When the Ru-Pt-Ag-Cu compound RuPt<sub>5</sub>Ag<sub>4</sub>Cu<sub>4</sub> in P1 is calculated with HSEsol (remark: doubtful: it includes the strain energy of another functional's geometry), the ΔE<sub>mix</sub> vs. C2/m Pt<sub>3</sub>Ag<sub>2</sub>Cu<sub>2</sub> and C2/m Ru<sub>3</sub>Ag<sub>2</sub>Cu<sub>2</sub> is 9.171 meV atom⁻¹.